DFT results

IrGa [C2/m] | DFT-r2SCAN | interband ε2 (3 eV): 13 | interband ε2 (5 eV): 9.7
Ca₂SnSbO₆ [P2₁/m] | DFT-r2SCAN | interband ε2 (0.5 eV): 0.01 | interband ε2 (0.75 eV): 0.02 | interband ε2 (1 eV): 0.02 | interband ε2 (1.25 eV): 0.02 | interband ε2 (1.5 eV): 0.02 | interband ε2 (2 eV): 5.0
Ta₄Ru₅In [P4/mmm] | DFT-r2SCAN | interband ε2 (3 eV): 27 | interband ε2 (5 eV): 14
SrCaNi₄Ge₂ [P6̄m2] | DFT-r2SCAN | interband ε2 (3 eV): 6.1 | interband ε2 (5 eV): 4.9
Au₃SnSb [P2₁/m] | r2SCAN+rVV10 | interband ε2 (3 eV): 14 | interband ε2 (5 eV): 5.8
Ag₄BiP₁₀ [R3m] | DFT-r2SCAN | interband ε2 (3 eV): 11 | interband ε2 (5 eV): 11
YMgPdZn [F4̄3m] | DFT-r2SCAN | interband ε2 (0.5 eV): 89 | interband ε2 (0.75 eV): 38 | interband ε2 (1 eV): 16 | interband ε2 (1.25 eV): 8.9 | interband ε2 (1.5 eV): 7.1 | interband ε2 (2 eV): 4.8
HfZrGe₂ [Pmc2₁] | DFT-r2SCAN | interband ε2 (3 eV): 14 | interband ε2 (5 eV): 12
BaLa₂Zn₃ [P4/mmm] | DFT-r2SCAN | interband ε2 (0.5 eV): 57 | interband ε2 (0.75 eV): 44 | interband ε2 (1 eV): 29 | interband ε2 (1.25 eV): 26 | interband ε2 (1.5 eV): 23 | interband ε2 (2 eV): 18
A15 Mo₃Ge | DFT-r2SCAN | interband ε2 (0.5 eV): 78 | interband ε2 (0.75 eV): 37 | interband ε2 (1 eV): 37 | interband ε2 (1.25 eV): 24 | interband ε2 (1.5 eV): 26 | interband ε2 (2 eV): 31
CaYAl4 [F-43m] | DFT-r2SCAN | interband ε2 (0.5 eV): 94 | interband ε2 (0.75 eV): 50 | interband ε2 (1 eV): 27 | interband ε2 (1.25 eV): 20 | interband ε2 (1.5 eV): 17 | interband ε2 (2 eV): 26
Yb₂CuGe₆ [Amm2] | DFT-r2SCAN | interband ε2 (0.5 eV): 103 | interband ε2 (0.75 eV): 75 | interband ε2 (1 eV): 46 | interband ε2 (1.25 eV): 31 | interband ε2 (1.5 eV): 29 | interband ε2 (2 eV): 20
FeNiRhZn [F4̄3m] | DFT-r2SCAN | interband ε2 (0.5 eV): 36 | interband ε2 (0.75 eV): 13 | interband ε2 (1 eV): 12 | interband ε2 (1.25 eV): 22 | interband ε2 (1.5 eV): 26 | interband ε2 (2 eV): 24
Y₄RuRh₂ [I4/mmm] | DFT-r2SCAN | interband ε2 (0.5 eV): 47 | interband ε2 (0.75 eV): 36 | interband ε2 (1 eV): 39 | interband ε2 (1.25 eV): 29 | interband ε2 (1.5 eV): 18 | interband ε2 (2 eV): 12
Pr2Ni3Ge5 [Ibam] | DFT-r2SCAN | interband ε2 (0.5 eV): 77 | interband ε2 (0.75 eV): 56 | interband ε2 (1 eV): 34 | interband ε2 (1.25 eV): 26 | interband ε2 (1.5 eV): 23 | interband ε2 (2 eV): 20
V₆CoAs [Pm3̄] | DFT-r2SCAN | interband ε2 (0.5 eV): 96 | interband ε2 (0.75 eV): 60 | interband ε2 (1 eV): 56 | interband ε2 (1.25 eV): 64 | interband ε2 (1.5 eV): 55 | interband ε2 (2 eV): 31
Ti₆Ir₂In [C2/m] | DFT-r2SCAN | interband ε2 (3 eV): 16 | interband ε2 (5 eV): 11
YbIrGe [Pnma] | DFT-r2SCAN | interband ε2 (3 eV): 12 | interband ε2 (5 eV): 8.4
CaPdPt [Imma] | DFT-r2SCAN | interband ε2 (3 eV): 11 | interband ε2 (5 eV): 4.7
Mg₂Pd₈Bi [C2/m] | DFT-r2SCAN | interband ε2 (0.5 eV): 95 | interband ε2 (0.75 eV): 57 | interband ε2 (1 eV): 41 | interband ε2 (1.25 eV): 29 | interband ε2 (1.5 eV): 25 | interband ε2 (2 eV): 18
V₂Ru [C2/m] | DFT-r2SCAN | interband ε2 (0.5 eV): 84 | interband ε2 (0.75 eV): 54 | interband ε2 (1 eV): 45 | interband ε2 (1.25 eV): 42 | interband ε2 (1.5 eV): 39 | interband ε2 (2 eV): 31
RhPtP [Pcca] | DFT-r2SCAN | interband ε2 (3 eV): 9.8 | interband ε2 (5 eV): 11
Zr₂Pd₂Ag [P4/mbm] | DFT-r2SCAN | interband ε2 (3 eV): 14 | interband ε2 (5 eV): 9.4
Y₂RuAl₄Ge₂ [I4/mmm] | DFT-r2SCAN | interband ε2 (3 eV): 14 | interband ε2 (5 eV): 11
Dy₅S₇ [C2/m] | DFT-r2SCAN | interband ε2 (3 eV): 0.48 | interband ε2 (5 eV): 8.1
Sr₂Ag₃Zn₂ [C2/m] | DFT-r2SCAN | interband ε2 (0.5 eV): 58 | interband ε2 (0.75 eV): 43 | interband ε2 (1 eV): 33 | interband ε2 (1.25 eV): 27 | interband ε2 (1.5 eV): 16 | interband ε2 (2 eV): 9.4
W₅RuIr₆ [Immm] | DFT-r2SCAN | interband ε2 (3 eV): 26 | interband ε2 (5 eV): 14
CaSb2 [P21/m] | r2SCAN+rVV10 | interband ε2 (3 eV): 14 | interband ε2 (5 eV): 7.4
ruthenium monosilicide (RuSi) [Immm] | DFT-r2SCAN | interband ε2 (3 eV): 15 | interband ε2 (5 eV): 10
Zr5Ge3P [P63/mcm] | DFT-r2SCAN | interband ε2 (3 eV): 14 | interband ε2 (5 eV): 14
PdCuAg2 [P4/mmm] | DFT-r2SCAN | interband ε2 (3 eV): 9.8 | interband ε2 (5 eV): 4.1
LaRhIr₂B₂ [Cmmm] | DFT-r2SCAN | interband ε2 (3 eV): 15 | interband ε2 (5 eV): 9.1